DFT results

| compound | space group | case | functional | remark | O 1s core-level binding energy shift relative to the average over O sites in the perfect crystal [eV] |
|---|---|---|---|---|---|
| InGaZnO4 | P2/m | Si on Ga's site next to interstitial O, Ga and Zn ordered in rows, charge +1, on the O site with 1 Ga at 1.94 Å and 3 In at 2.21 to 2.23 Å, atom: O with 1 O at 1.44 Å, 1 Si at 1.76 Å and 1 In at 2.26 Å, part of the defect | PBEsol ΔSCF on r2SCAN geometries | such values missed their lab check | 2.42 |